AsSeCl (space group P63mc) by PET-MAD-S 1.6+D3(BJ) (machine-learned potential) → cell volume per atom 23.8 Å³ per atom
rhombohedral Sr2Y (space group R-3m) by AM05 → cell volume per atom 42.9 Å³ per atom
TiNb3 (space group P4/nmm) by PET-MAD-S 1.6 (machine-learned potential) → cell volume per atom 18.0 Å³ per atom
monoclinic K2HgSiS2Se2 (space group C2) by DFT-LDA → cell volume per atom 24.1 Å³ per atom
hexagonal YMgB4 (space group P6/mmm), 2 + 2 superlattice by HSE06 hybrid DFT → cell volume per atom 10.8 Å³ per atom
orthorhombic RbPtH2 (space group Cmcm) by OFR2 → cell volume per atom 19.6 Å³ per atom
rhombohedral GaSF (space group R3m) by r2SCAN+D3(BJ) → cell volume per atom 19.0 Å³ per atom
Ti7Au (space group P4/mmm) by DFT (PBEsol) → cell volume per atom 16.5 Å³ per atom
Y2In3Al3 (space group Pmmm) by DFT (PBEsol) → cell volume per atom 21.3 Å³ per atom
ScAl2N3 (space group I-4m2), at 10 GPa by DFT (PBEsol) → cell volume per atom 11.1 Å³ per atom
tetragonal Cs2NiF5 (space group P4/mmm) by r2SCAN+rVV10 → cell volume per atom 20.2 Å³ per atom
trigonal W2Ti2S7Se (space group P3m1) by GFN1-xTB (tight binding) (remark: doubtful: it relaxed to a cell whose proportions differ from the given one's by over 8%) → cell volume per atom 17.1 Å³ per atom